Calculated properties

DFT-HSE06 gives PbSi5C6 (Pmm2) (remark: doubtful) a conduction-band effective mass of 0.29 m0.